Computed values

With strained cells' levels (r2SCAN, without spin-orbit coupling), we obtain for AuGaTe$_{4}$Zn$_{2}$ (I$\bar{4}$2m) (temperature: 900, bands: hse06, carriers: electrons, doping: 19) a conduction-band deformation potential of 7.3 eV.
With HSE, we obtain for Gd3Al5O12 (Ia-3d) a theoretical minimum direct band gap of 5.99 eV and a theoretical band gap with SOC of 5.97 eV. Measurements on Gd3Al5O12 (Ia-3d) find an optical gap of 5.87 eV (garnet, UV/vis absorption).